Simulation summary

According to DFT-HSE06, CoSi$_{3}$P$_{3}$(100) surface (P2$_{1}$) (outermost layer P, subsurface 2 Si, from the bulk band edges) has an ionization potential of 5.83 eV.
According to DFT-r2SCAN, Bi$_{2}$HoO$_{4}$Cl(001) surface (P4/mmm) (outermost layer a half-occupied layer of Cl, subsurface Bi, from the bulk band edges) (remark: 4f levels left out) has an ionization potential of 6.94 eV.
At the DFT-HSE06 level, Fe$_{3}$MnO$_{5}$(001) surface (Cmcm) (outermost layer O, subsurface Fe, from the bulk band edges) shows an ionization potential of 5.49 eV.
According to r2SCAN+rVV10, Bi$_{4}$GeTe$_{7}$(0001) surface (P$\bar{3}$m1) (outermost layer Te, subsurface Bi, Te and Bi, from the bulk band edges) has an ionization potential of 5.11 eV.
According to DFT-HSE06, GeAs$_{2}$O$_{7}$(110) surface (P$\bar{1}$) (outermost layer a half-occupied layer of O, subsurface As, from the bulk band edges) has an ionization potential of 10.82 eV.
According to DFT-HSE06, the (010) surface of CuTiF6 (P-1) (ending in F over 2 F, from the bulk band edges) has an ionization potential of 10.12 eV.
At the DFT-r2SCAN level, the (10-10) surface of La3CoInS7 (P63) (ending in half a plane of Co over S, from the bulk band edges) shows an ionization potential of 5.69 eV.
At the DFT-HSE06 level, Nb$_{6}$NaO$_{15}$F(010) surface (Amm2) (outermost layer Nb$_{2}$O$_{3}$, subsurface O, from the bulk band edges) shows an ionization potential of 8.74 eV.